Computed values

- the gas-phase silylation BBr3 + Si2H6 → BBr2SiH3 + SiH3Br: transition-state theory with Eckart tunneling on CCSD(T)//ωB97X-D3(BJ) (remark: not checked against measurements; its basis overbinds saddles with such heavy atoms, so the barrier is probably too low) log10 of the rate constant in cm³ molecule⁻¹ s⁻¹ (100 °C, high-pressure limit) -35.4, log10 of the rate constant in cm³ molecule⁻¹ s⁻¹ (200 °C, high-pressure limit) -31.1, log10 of the rate constant in cm³ molecule⁻¹ s⁻¹ (300 °C, high-pressure limit) -28.2, log10 of the rate constant in cm³ molecule⁻¹ s⁻¹ (400 °C, high-pressure limit) -26.2
- the gas-phase abstraction Al(CH3CH(CH3)O)(CH3)2 + CH3 → Al(CH3C(CH3)O)(CH3)2 + CH4: transition-state theory with Eckart tunneling on PW6B95-D3(BJ)//ωB97X-D3(BJ) log10 of the rate constant in cm³ molecule⁻¹ s⁻¹ (100 °C, high-pressure limit) -15.8, log10 of the rate constant in cm³ molecule⁻¹ s⁻¹ (200 °C, high-pressure limit) -15.3, log10 of the rate constant in cm³ molecule⁻¹ s⁻¹ (300 °C, high-pressure limit) -14.9, log10 of the rate constant in cm³ molecule⁻¹ s⁻¹ (400 °C, high-pressure limit) -14.6